DFT results

hexagonal Ca1 Cu1 Si2 in P63/mmc, No. 194 | DFT-PBEsol | formation enthalpy -0.3 eV atom⁻¹
hexagonal Ca2 Cu1 In1 P2 in P-6m2, No. 187 | PET-MAD-S 1.6 (machine-learned potential) | formation enthalpy -0.6 eV atom⁻¹
cubic Ba1 Ge1 Sr1 in F-43m, No. 216 | DFT (LDA) | formation enthalpy -0.5 eV atom⁻¹
Sc4Au3 in R-3m | DFT (LDA) (remark: doubtful: it includes the strain energy of another functional's geometry) | formation enthalpy -0.7 eV atom⁻¹
Cd2Mg3ZnSe6 in P1 | vdW-DF-cx | formation enthalpy -0.9 eV atom⁻¹
tetragonal Ge1 Si1 Ta1 in P4/mmm, No. 123 | DFT-PBEsol | formation enthalpy -0.4 eV atom⁻¹
cubic Al8 Cu3 Hg1 in Pm-3m, No. 221 | DFT-HSE06 | formation enthalpy -0.1 eV atom⁻¹
ScAu5 in P-62m | revTPSS | formation enthalpy -0.4 eV atom⁻¹
orthorhombic Ba2 Bi1 In1 S5 in Cmc21, No. 36 | PET-MAD-S 1.6 (machine-learned potential) | formation enthalpy -1.5 eV atom⁻¹
tetragonal As2 La1 Pt2 in I4/mmm, No. 139 | DFT-r2SCAN | formation enthalpy -1.0 eV atom⁻¹
orthorhombic Hf2 N3 V2 in Imm2, No. 44 | OFR2 (remark: doubtful: it includes the strain energy of another functional's geometry) | formation enthalpy -1.4 eV atom⁻¹
orthorhombic Al4 Ni2 Sc1 Y1 in Amm2, No. 38 | MACE-MPA-0 (machine-learned potential) | formation enthalpy -0.6 eV atom⁻¹
Rb2NbSeI2Br3 in Fmm2 | r2SCAN+D3(BJ)-ATM (remark: doubtful: it includes the strain energy of another functional's geometry) | formation enthalpy -1.5 eV atom⁻¹
trigonal Be2 Li1 Na1 P2 in P-3m1, No. 164 | optB86b-vdW | formation enthalpy -0.6 eV atom⁻¹
Mo2Ru3Ni in P-6m2 | DFT (LDA) | formation enthalpy 0.1 eV atom⁻¹
monoclinic Ag2 As1 Ba1 Ca1 P1 in C2/m, No. 12 | DFT-r2SCAN | formation enthalpy -0.9 eV atom⁻¹